ErPdSn(100) surface (Pnma), outermost layer Er, subsurface PdSn by r2SCAN => tensile surface stress τ averaged over in-plane directions 0.5 N/m
La2RhBi4(100) surface (P-4m2), outermost layer half a layer of LaBi2, subsurface LaRhBi2 by r2SCAN+rVV10 => tensile surface stress τ averaged over in-plane directions 0.8 N/m
Ca3Cu2O4Cl2(001) surface (I4/mmm), outermost layer Cl, subsurface Ca by r2SCAN => tensile surface stress τ averaged over in-plane directions 0.9 N/m
CrO2F2 (chromyl fluoride) (P21/c), (001)-oriented surface, outermost layer F, subsurface O by r2SCAN+rVV10 => tensile surface stress τ averaged over in-plane directions -0.2 N/m
CaLa2O4(001) surface (Pnma), outermost layer O, subsurface O and Ca by r2SCAN => tensile surface stress τ averaged over in-plane directions 0.7 N/m
A15 Nb3Pt (Pm-3n), (111) surface, ending in half a plane of Pt over 3 Nb by r2SCAN => tensile surface stress τ averaged over in-plane directions 2.1 N/m
BaRuZn2Ga (P4/mmm), (100) surface, ending in half a plane of BaZn over RuZnGa by r2SCAN => tensile surface stress τ averaged over in-plane directions 1.2 N/m
stannite Cu2ZnGeS4 (I-42m), (101) surface, ending in half a plane of Zn over S by r2SCAN => tensile surface stress τ averaged over in-plane directions -0.4 N/m
Tl2Cu2Hf3Se8 (C2/m), (20-1) surface, ending in Tl over Se by r2SCAN+rVV10 => tensile surface stress τ averaged over in-plane directions 0.1 N/m
α-Mg3Bi2 (P-3m1), (10-11) surface, ending in Mg over Bi by r2SCAN+rVV10 => tensile surface stress τ averaged over in-plane directions 0.8 N/m
NbVCr(110) surface (Imma), outermost layer half a layer of VCr, subsurface Nb by r2SCAN => tensile surface stress τ averaged over in-plane directions 1.5 N/m
MnWO3(0001) surface (R-3), outermost layer Mn, subsurface 3 O by r2SCAN+U => tensile surface stress τ averaged over in-plane directions -1.1 N/m
CuAuAl4 (P4/mmm), (100) surface, ending in half a plane of CuAl2 over AuAl2 by r2SCAN => tensile surface stress τ averaged over in-plane directions 0.4 N/m
Y2CuZn2(001) surface (C2/m), outermost layer Zn, subsurface Cu by r2SCAN => tensile surface stress τ averaged over in-plane directions 0.8 N/m
ErCoSi(001) surface (Pnma), outermost layer Er, subsurface Si by r2SCAN => tensile surface stress τ averaged over in-plane directions 1.1 N/m
triclinic rubidium niobate(010) surface, outermost layer half a layer of Rb, subsurface O by r2SCAN => tensile surface stress τ averaged over in-plane directions 0.0 N/m
FeWN2(10-14) surface (P63/mmc), outermost layer N, subsurface N and Fe2W2 by r2SCAN => tensile surface stress τ averaged over in-plane directions 0.9 N/m
SrTiO3 (strontium titanate) (P21/m), (001)-oriented surface, outermost layer O, subsurface Sr by r2SCAN => tensile surface stress τ averaged over in-plane directions 0.0 N/m
NiPt(10-11) surface (R-3m), outermost layer half a layer of Ni, subsurface Pt by r2SCAN => tensile surface stress τ averaged over in-plane directions 1.9 N/m
scheelite-type potassium pertechnetate(101) surface (I41/a), outermost layer K, subsurface O by r2SCAN => tensile surface stress τ averaged over in-plane directions 0.0 N/m
Rb2In3(101) surface (I4/mmm), outermost layer Rb, subsurface In by r2SCAN => tensile surface stress τ averaged over in-plane directions 0.4 N/m
MnIn2Zr2S6(10-1) surface (C2/m), outermost layer 3 S, subsurface MnIn2Zr2 by r2SCAN => tensile surface stress τ averaged over in-plane directions 0.5 N/m
La3Ni(001) surface (Pnma), outermost layer Ni, subsurface La by r2SCAN => tensile surface stress τ averaged over in-plane directions -0.3 N/m
TiCr2 (Fd-3m), (111) surface, ending in half a plane of Cr over Ti by r2SCAN => tensile surface stress τ averaged over in-plane directions 1.8 N/m